## Ge5PbSi2Sn2 [No. 5]
GFN1-xTB (tight binding) results
B0: 68 GPa